## MgGeSi2N4 (I-4)
PET-OMat-S (machine-learned potential) results
elastic constant C11: 258.0 GPa
elastic constant C12: 100.4 GPa
elastic constant C13: 134.1 GPa
elastic constant C33: 153.1 GPa
elastic constant C44: -371.9 GPa

## W5TiN6 (P-31m)
PBE results
density: 14.40 g/cm³
mean distance to the nearest neighbour: 2.175 Å
lattice constant a: 4.936 Å
lattice constant c: 5.742 Å
mean distance from the Ti site to its 6 nearest neighbours: 2.167 Å